DFT results

* α-cristobalite SiO2(101) with 4.9 single silanols per nm², band of the Si-O stretch of OH bonded to Si (mixed with the bend of OH bonded to Si; motion of the slab's own bonds; the lower in wavenumber of 2 such; one mode per cell) at the reacting site before the step O-Hf(C5H5)2Cl* + H2O → O-Hf(C5H5)2(OH)* + HCl (earlier: HfCp2Cl2 binds at O-H and loses Cl as HCl), 1.6 nm² cell: DFT (PBEsol) mean bond distance of the stretching bonds 1.635 Å